Calculated properties

## trigonal ordered MoS1.5Te0.5 (space group P3m1)
GW (G₀W₀@PBE) results
computed band gap: 0.75 eV